Simulation summary

When Co₂Ni₂GaHg₃ [Fmmm] is calculated with r²SCAN+rVV10, the density of states within about 0.4 eV of the Fermi energy is 0.601 states/eV per atom, the spin polarisation of the electronic states near the Fermi level is -25.25 % and the maximum local spin moment is 1.681 μB.